Simulation summary

With r2SCAN+rVV10, we obtain for orthorhombic gallium bismuth arsenide (Ga4BiAs3) (space group Amm2) a d_NN(Ga–As) of 2.43 angstrom and a d_NN(Ga–Bi) of 2.62 angstrom.
With r2SCAN+rVV10, we obtain for triclinic cadmium aluminum chloride (CdAlCl4) (space group P-1) a d_NN(Al–Cl) of 2.11 angstrom and a nearest-neighbour Cd–Cd distance of 2.60 angstrom.
Calculations on trigonal lithium cerium bromide (Li2CeBr6) (space group P-31m) with r2SCAN+rVV10 yield a d_NN(Li–Br) of 2.74 angstrom and a d_NN(Ce–Br) of 2.78 angstrom.
With r2SCAN meta-GGA, we obtain for monoclinic lithium hafnium oxide (Li2HfO3) (space group C2/c) a d_NN(Li–O) of 2.03 angstrom and a d_NN(Hf–O) of 2.06 angstrom.
With r2SCAN meta-GGA, we obtain for orthorhombic lanthanum gallium oxide (La4Ga6O15) (space group Ima2) a d_NN(Ga–O) of 1.81 angstrom and a d_NN(La–O) of 2.34 angstrom.
With r2SCAN meta-GGA, we obtain for monoclinic calcium arsenide (CaAs2) (space group P2_1/m) a nearest-neighbour As–As distance of 2.50 angstrom and a d_NN(Ca–As) of 3.04 angstrom.
With r2SCAN meta-GGA, we obtain for monoclinic magnesium cadmium oxide (Mg5CdO6) (space group C2/m) a d_NN(Mg–O) of 2.03 angstrom and a d_NN(Cd–O) of 2.26 angstrom.
Calculations on clinopyroxene-type LiVO3 with r2SCAN meta-GGA yield a d_NN(V–O) of 1.63 angstrom and a d_NN(Li–O) of 1.98 angstrom.
Calculations on cubic copper iron chromium sulfide (CuFeCr4S8) (space group F-43m) with r2SCAN meta-GGA yield a d_NN(Cu–S) of 2.28 angstrom, a d_NN(Fe–S) of 2.28 angstrom and a d_NN(Cr–S) of 2.38 angstrom.
With r2SCAN meta-GGA, we obtain for orthorhombic La2SnO2S3 (space group Pnma) a d_NN(Sn–S) of 2.36 angstrom and a d_NN(La–O) of 2.40 angstrom.
With r2SCAN meta-GGA, we obtain for monoclinic Ag3PO4 (space group C2/c) a d_NN(P–O) of 1.55 angstrom and a d_NN(Ag–O) of 2.19 angstrom.
With r2SCAN+rVV10, we obtain for NaZr2AsTe2 (space group R-3m) a d_NN(Zr–As) of 2.70 angstrom, a d_NN(Zr–Te) of 2.96 angstrom and a d_NN(Na–Te) of 3.15 angstrom.
With r2SCAN+U, we obtain for orthorhombic strontium manganese oxide (Sr2Mn2O5) (space group Pbam) a d_NN(Mn–O) of 1.88 angstrom and a d_NN(Sr–O) of 2.58 angstrom.
With r2SCAN meta-GGA, we obtain for hexagonal lithium chloride (LiCl) (space group P6_3mc) a d_NN(Li–Cl) of 2.37 angstrom.
With r2SCAN meta-GGA, we obtain for orthorhombic calcium aluminum oxide (Ca2Al2O5) (space group Fmmm) a d_NN(Al–O) of 1.75 angstrom and a d_NN(Ca–O) of 2.23 angstrom.
Calculations on KLiSe (space group P4/nmm) with r2SCAN meta-GGA yield a d_NN(Li–Se) of 2.64 angstrom and a d_NN(K–Li) of 3.32 angstrom.